Calculated properties

Q: What does HSE06 (partly with r2SCAN force constants) + T-matrix and Boltzmann transport give for Zr on Ga's site in zinc-blende GaAs [F-43m] (neutral, 1 unpaired electron, 1e20 defects/cm³, 300 K, relaxation-time approximation) (remark: the same calculation in r2SCAN missed its lab check; leaves out scattering by the defect's spin or reorientation; from a small supercell, whose images affect the defect strongly)?
A: The 50% accumulation frequency of the lattice thermal conductivity is 2.5 THz and the phonon MFP at 50% thermal conductivity accumulation is 80 nm.

Q: What does HSE06 (partly with r2SCAN force constants) + T-matrix and Boltzmann transport give for Ce on Ga's site in β-Ga2O3 [C2/m] (octahedral Ga site, charge +1, no free-carrier scattering, 1e20 defects/cm³, 300 K, relaxation-time approximation) (remark: the same calculation in r2SCAN missed its lab check on dopants that give free carriers; the defect's scattering is probably a little low)?
A: The 50% accumulation frequency of the lattice thermal conductivity is 2.2 THz and the phonon MFP at 50% thermal conductivity accumulation is 44 nm.

Q: What does PBEsol (partly with r2SCAN force constants) + T-matrix and Boltzmann transport give for a Pt substitutional on Al (Pt_Al) in AlN (RTA at 300 K, q = +1, S = 2/2, n_def = 1×10²⁰ cm⁻³, without phonon–carrier scattering) (remark: the same calculation in r2SCAN missed its lab check on dopants that give free carriers; the defect's scattering is probably a little low; leaves out scattering by the defect's spin or reorientation)?
A: The 50% accumulation frequency of the lattice thermal conductivity is 6.6 THz and the phonon MFP at 50% thermal conductivity accumulation is 53 nm.

Q: What does r2SCAN + T-matrix and Boltzmann transport give for a Cr substitutional on Ga (Cr_Ga) in GaN (charge state 0, 3 unpaired spins, defect concentration 1e20 cm⁻³, at 300 K in the relaxation time approximation) (remark: this method missed its lab check; leaves out scattering by the defect's spin or reorientation)?
A: The 50% accumulation frequency of the lattice thermal conductivity is 3.7 THz and the phonon MFP at 50% thermal conductivity accumulation is 160 nm.